ordered Mo$_{0.5}$W$_{1.5}$Sb$_3$ [Cm] / PET-MAD-S 1.6 (machine-learned potential) / bulk elastic modulus 101 GPa
In$_2$NiGeO$_6$ [R3] / PBEsol+DMFT / maximum PM-phase persistent d-shell moment 1.881 μ_B / largest instantaneous d-shell moment m$_{inst}$ 1.914 μ_B
ordered Ga$_{0.5}$Al$_{0.5}$P$_{0.75}$As$_{0.25}$ [C2], neutral P-on-As antisite defect, 32-site supercell, all Δμ = 0 relative to the elemental phases / PBEsol / E$_f$ -0.24 eV
Ag$_2$CO$_3$ [P2$_1$/m] / r²SCAN0 / calculated width of the largest electronic gap close to E$_F$ 3.046 eV / calculated gap between the highest occupied and lowest unoccupied levels 3.046 eV [observed: band gap = 2.5 eV (monoclinic)]
In$_2$Hg$_2$Sr [I4/mmm], (100)-oriented surface, slab thickness = 9.1 Å / PBEsol (remark: doubtful) / electronic density of states near the Fermi level (within about 0.2 eV) 0.529 states/eV per atom
SnCu$_2$MgTe$_4$ [P$\bar{4}$2m], neutral Cu monovacancy, 32-site supercell, all Δμ = 0 relative to the elemental phases / PBEsol / E$_f$ 0.51 eV
CuYF$_6$ [R$\bar{3}$], Cd-on-Cu substitution, 1 of 4 replaced / HSE06 / calculated width of the largest electronic gap close to E$_F$ 4.805 eV / calculated gap between the highest occupied and lowest unoccupied levels 0.563 eV / total spin magnetic moment of the cell 7 μ_B / maximum local spin moment 1.263 μ_B
InCu$_5$ [P$\bar{6}$2m], (10$\bar{1}$0)-oriented surface, slab thickness = 11.9 Å / LDA / vacuum work function 4.63 eV
Co$_2$RhMo [P3m1], (11$\bar{2}$0)-oriented surface, slab thickness = 5.3 Å / HSE06 / electronic density of states near the Fermi level (within about 0.2 eV) 0.384 states/eV per atom / spin polarization around the Fermi energy 3.64 % / maximum local spin moment 2.247 μ_B
CuAu [P$\bar{3}$m1], Ag-on-Cu substitution, 1 of 18 replaced / optB88-vdW / electronic density of states near the Fermi level (within about 0.4 eV) 0.311 states/eV per atom
Yb2Sn [P63/mmc], neutral Sn-on-Yb antisite (11-fold site), 36-atom cell, Sn-rich / r²SCAN / E$_f$ 0.10 eV
ordered In$_{0.25}$Ga$_{0.625}$Al$_{0.125}$P [P3m1], neutral P monovacancy (site 3 of 8), calculated in a cell of 48 atoms / r²SCAN+D4 / total spin magnetic moment of the cell 1 μ_B / maximum local spin moment 0.161 μ_B
TlLuPo$_2$ [R$\bar{3}$m], (11$\bar{2}$0)-oriented surface, slab thickness = 13.2 Å / r²SCAN / mean nearest-neighbour distance 3.126 angstrom / film thickness t from the outermost nuclear positions 11.65 angstrom / minimum atomic pair distance r$_{min}$ 2.973 angstrom
La$_5$SiTe$_4$ [I4/m], (110)-oriented surface, slab thickness = 14.2 Å / LDA (remark: doubtful: it includes the strain energy of another functional's geometry) / E$_{surf}$ 0.70 J/m2
Co$_2$RhRb$_2$S$_4$ [Fmmm], Ir-on-Co substitution, 1 of 8 replaced / TM / total spin magnetic moment of the cell 12 μ_B / maximum local spin moment 1.188 μ_B
La4N2Se3 [C2/c] / r²SCAN / length of lattice vector a 13.39 angstrom / unit-cell edge length b 10.38 angstrom / lattice constant c 6.624 angstrom / conventional-cell β 90.15 degrees